[r2SCAN on r2SCAN+rVV10 geometries] hydroxylated bixbyite In2O3(111), with 3.4 bridging OH per nm², N atom (in C4H12NSi; bonded to 2 C and Si, and to In of the surface) of the adsorbed product of the step O-H* + SiH2(NEt2)2 → O-SiH2(NEt2)* + HNEt2, coverage 0.56 per nm² (remark: the product may have lower forms): ground-state partial charge on N from Bader analysis = -1.46 e, Bader charge on N in the core-hole state, including the charge of the hole = -1.31 e, adsorbate's uptake of Bader electrons in response to core ionisation (overstates the charge transfer) = 0.23